Computed values

compound  system  functional  remark  result
AlMe2Cl adsorbed on hydroxylated monoclinic ZrO2(001), with 7.5 bridging OH per nm²  coverage 0.93 per nm², intact  HSE06-D3//r2SCAN+rVV10  not checked against measurements; counts from the monomer, though the vapour can be largely dimers  Ead (negative values indicate attraction to the surface) -2.36 eV
H₂* on the Mo/N-terminated β-Mo₂N(001) surface  -  rev-vdW-DF2  this method missed its lab check  adsorption energy, with more negative values meaning stronger binding -0.58 eV
Pt(MeCp)Me3 adsorbed on a free sheet of graphene  coverage 0.77 per nm², intact  rev-vdW-DF2//r2SCAN+rVV10  not checked against measurements  Ead (negative values indicate attraction to the surface) -0.52 eV
TaCl₃* on Al-terminated Al₃Ta(110)  -  optB88-vdW//rev-vdW-DF2  the same calculation in rev-vdW-DF2 missed its lab check  adsorption energy, with more negative values meaning stronger binding -3.91 eV; ΔEf (vs. Ta(s), HCl(g), H₂(g)) -4.10 eV